With HISS, we obtain for a near-interface O vacancy complexed with 2 F atoms at a-Al2O3/β-Ga2O3(-201) (depth in a-Al2O3 = 0.7 Å, relative to interface 2) (remark: one site in one model; includes a wider rearrangement of the stack; not checked against measurements) a binding energy of 2 F relative to free atoms (positive = bound), in charge state +1 before and after of 8.62 eV, a binding energy of 2 F relative to free atoms (positive = bound), in charge state 0 before and after of 11.61 eV and a binding energy (positive if bound) relative to 2 free F atoms (Fermi level at the CBM of β-Ga2O3) of 11.61 eV.